Fe_6 cluster on monolayer MoTe2 (most stable structure that is 3D or stands on the surface) was studied in r2SCAN+rVV10, where its shortest Fe-Fe distance within the cluster equals 2.30 Å, its shortest distance to a surface Te atom equals 2.52 Å, its net Bader charge on the cluster equals 0.68 e, its net Hirshfeld spin moment on the cluster equals 17.9 μB and its adhesion energy against the free cluster frozen in this shape (positive if bound) equals 2.89 eV. Within HSE06 (partly with r2SCAN force constants) + T-matrix and Boltzmann transport, a manganese atom occupying a carbon lattice site in 4H-silicon carbide in P6_3mc (4H phase, quasicubic C site, +1 charge state, spin moment 2 μ_B, Mn displaced into an interstitial–vacancy-like configuration, without scattering by free carriers, direction-averaged) (remark: the same calculation in r2SCAN missed its lab check on dopants that give free carriers; the defect's scattering is probably a little low; leaves out scattering by the defect's spin or reorientation; rough, as it's largely extrapolated to long waves; from a small supercell, whose images affect the defect strongly) is found to have a lattice thermal conductivity at 300 K (1e21 defects/cm³) of 63.2 W/(m K).